Calculated properties

Mg2Bi (space group Amm2) was studied in DFT-PBEsol, where its unit-cell parameter a equals 4.942 angstrom, its cell parameter along the b axis equals 3.528 angstrom, its lattice parameter c equals 17.31 angstrom, its density ρ equals 5.668 g cm⁻³, its mean distance to the closest neighbouring atom equals 3.132 angstrom and its smallest interatomic separation equals 3.085 angstrom.
Within DFT-PBEsol, Mg3Zn3S5Se (space group P3m1) is found to have a unit-cell parameter a of 3.918 angstrom and a lattice parameter c of 19.31 angstrom.